Computed values

A neutral selenium vacancy (site 1 of 3) in SnPb<sub>4</sub>Se<sub>5</sub> (space group C2/m) (30-atom simulation cell, with respect to the elemental phases) was studied in PET-MAD-S 1.6 (machine-learned potential), where its defect formation energy equals 2.5 eV.
A neutral selenium vacancy (site 3 of 3) in Mo<sub>4</sub>SSe<sub>3</sub>Te<sub>4</sub> (space group Pm) (24-atom simulation cell, with respect to the elemental phases) was studied in LDA, where its defect formation energy equals 3.5 eV.
Within PBEsol, a neutral Li interstitial in tetragonal PbTiO3 (space group P4mm) (30-atom cell, from the pure elements) is found to have a defect formation energy of -0.1 eV.
Within PBE, a neutral Ge vacancy (site 1 of 2) in Ge5SiN8 (space group I-4) (28-atom cell, from the pure elements) is found to have a defect formation energy of 7.7 eV.
Within PBE, a neutral Li interstitial in InGa2AlS6 (space group R3) (30-atom cell, from the pure elements) (remark: doubtful: it includes the strain energy of another functional's geometry) is found to have a defect formation energy of -0.8 eV.
Within r2SCAN, a neutral aluminum vacancy (next to 10 Al and 2 Ti) in titanium trialuminide (space group Cmmm) (36-atom supercell, Ti-rich conditions) is found to have a defect formation energy of 0.3 eV.
Within AM05, a neutral molybdenum vacancy in molybdenum phosphide (space group P3m1) (P-rich chemical potentials, 36 atoms per supercell, biaxial ε<sub>∥</sub> = +1.2% in (0001)) (remark: doubtful: it includes the strain energy of another functional's geometry) is found to have a defect formation energy of 1.1 eV.
A neutral oxygen vacancy (site 1 of 3) in tantala (space group Cmmm) (Ta-rich chemical potentials, 28 atoms per supercell, biaxial ε<sub>∥</sub> = -1% in (001)) was studied in PBEsol, where its defect formation energy equals 1.8 eV.
A neutral germanium-on-tin antisite defect in SnGeSTe (space group R3m) (28-atom simulation cell, with respect to the elemental phases) was studied in rev-vdW-DF2, where its defect formation energy equals 0.5 eV.
Within r2SCAN, a neutral Nb-on-W antisite in TiNbW2Al12 (space group I4/mmm) (32-atom cell, from the pure elements) is found to have a defect formation energy of -1.4 eV.
Within PBE, a neutral oxygen vacancy in h-magnesia (32-atom supercell, O-rich conditions) is found to have a defect formation energy of 6.3 eV.
A neutral carbon vacancy in NbScC<sub>2</sub> (space group R-3m) (in-plane biaxial strain of -0.5%, (0001) orientation (pseudocubic {111}), 28-atom simulation cell, elemental phases as reference) was studied in PET-MAD-S 1.6 (machine-learned potential), where its defect formation energy equals 0.1 eV.